First-principles data

crystal  system  theory  remark  segregation energy relative to a substitutional site in bulk NiSi (negative = favorable segregation) [eV]
S on the Ni site at the (110) twin boundary in MnP-type NiSi  one solute per 0.68 nm² of GB, occupying the Ni site that is most compressed  r²SCAN  not checked against measurements  -0.03